DFT results

1. YScPt2Ga2 [P-3m1]: DFT (r2SCAN) interband ε2 (0.5 eV) 50, interband ε2 (0.75 eV) 25, interband ε2 (1 eV) 21, interband ε2 (1.25 eV) 16, interband ε2 (1.5 eV) 15, interband ε2 (2 eV) 8.9